First-principles data

CdZnS₂ (space group P4̄m2) / DFT-LDA / formation energy referenced to the F4̄3m phases of ZnS and CdS: 16.21 meV/atom
CdZn₃S₄ (space group P4̄3m) / PET-OMat-S+D3(BJ) (machine-learned potential) / formation energy referenced to the F4̄3m phases of ZnS and CdS: 15.35 meV/atom